DFT results

## Al2O9Sc4 [P2_1/c, No. 14]
r2SCAN results
bulk modulus: 155 GPa

## Al18Co8FeMn9 [C2/m, No. 12]
PBEsol results
bulk modulus: 167 GPa

## CaMg2Ni9 [R-3m, No. 166]
r2SCAN results
bulk modulus: 137 GPa

## InSiTe3 [P-31m, No. 162]
r2SCAN+rVV10 results
bulk modulus: 27 GPa

## Mg5Na2O16P4 [P-1, No. 2]
r2SCAN results
bulk modulus: 87 GPa

## BaBi2O6 [P-31m, No. 162]
r2SCAN results
bulk modulus: 77 GPa

## AsCdPSi [Cc, No. 9]
r2SCAN+rVV10 results
bulk modulus: 78 GPa

## O3Sr2V [P-3m1, No. 164]
r2SCAN+U results
bulk modulus: 116 GPa

## FeMn3Si4 [R3, No. 146]
r2SCAN results
bulk modulus: 190 GPa

## Ta2V3Si [P63/mmc]
PBEsol results
bulk modulus: 213 GPa

## C2HfTa [P4/mmm, No. 123]
r2SCAN results
bulk modulus: 293 GPa

## GePb4Te5 [R-3m, No. 166]
r2SCAN+rVV10 results
bulk modulus: 46 GPa

## In12O28PdV3 [P1, No. 1]
r2SCAN results
bulk modulus: 144 GPa

## AgO4ScSr2 [P4/mmm, No. 123]
r2SCAN results
bulk modulus: 96 GPa

## Al5Cu3Sr [Pnma, No. 62]
r2SCAN results
bulk modulus: 88 GPa

## Ti3O5 [C2/m]
r2SCAN+rVV10 results
bulk modulus: 186 GPa